{"formula": "LiAg", "sg": "#123", "xc": "PET-MAD-S 1.6 (machine-learned potential)", "remark": "doubtful: the cell and its end members may not have kept one structure", "energy of mixing from Li and Ag in the Fm-3m structure [meV/atom]": -160.9}